DFT results

| Formula | Symmetry | System | Theory | Remark | Net magnetic moment [μB/atom] |
|---|---|---|---|---|---|
| LiRuF6 | P312 | - | r²SCAN+D3(BJ) | - | 0.38 |
| tetragonal AgInMn2Te4 | I-42m | -1.5% biaxial strain in the (001) plane | mBJ | - | 0.00 |
| tetragonal CHf2N3V2 | P4/mmm | - | PBEsol | doubtful | 0.16 |
| hexagonal CuNi | P-6m2 | on the lattice of PdCu | PBEsol | - | 0.14 |
| VCl3 | R-3c | - | PBEsol+SOC | - | 0.50 |
| rhombohedral F6LiOs | R-3 | - | DD-PBE0 | - | 0.38 |
| AlB2-type B2Cr | - | +2.25% shear strain between [1-100] and [11-20] | LAK | - | 0.72 |
| CaRhCoP2 | I-4m2 | - | r²SCAN+rVV10 | - | 0.24 |